1. Ta8Sn [I4/mmm], (100) surface, 14.7 Å film: GGA-PBEsol surface energy γ 3.13 J/m^2
2. YAu4Zn3 [R-3m], (10-10) surface, 6.4 Å film: PET-MAD-S 1.6 (machine-learned potential) surface energy γ 1.11 J/m^2
3. Zr2NiP2 [No. 194], (11-20)-oriented surface, film thickness 5.6 Å: r²SCAN+rVV10 surface energy γ 2.31 J/m^2
4. Fe3Pt2Ni [No. 123], (110)-oriented surface, film thickness 7.5 Å: r²SCAN surface energy γ 2.29 J/m^2
5. PdSn [No. 194], (10-10)-oriented surface, film thickness 10.6 Å: optB88-vdW (remark: doubtful: it includes the strain energy of another functional's geometry) surface energy γ 0.95 J/m^2
6. CdInSbSe [R3m], (11-20) surface, 6.7 Å film: HSE06 surface energy γ 0.36 J/m^2
7. PtNi2CuAl2 [P4mm], (110) surface, 6.2 Å film: r²SCAN surface energy γ 1.67 J/m^2
8. CdHg2Se3 [No. 9], (010)-oriented surface, film thickness 6.5 Å: r²SCAN surface energy γ 0.30 J/m^2
9. IrRh4 [No. 87], (110)-oriented surface, film thickness 12.7 Å: GGA-PBEsol surface energy γ 3.03 J/m^2
10. NaBeP [No. 187], (11-20)-oriented surface, film thickness 9.1 Å: r²SCAN surface energy γ 1.00 J/m^2
11. hafnium disilicide (HfSi2) [No. 180], (11-20)-oriented surface, film thickness 10.6 Å: r²SCAN+D3(BJ)-ATM surface energy γ 2.05 J/m^2
12. Co2Ni3As2 [No. 72], (110)-oriented surface, film thickness 10.0 Å: r²SCAN surface energy γ 1.48 J/m^2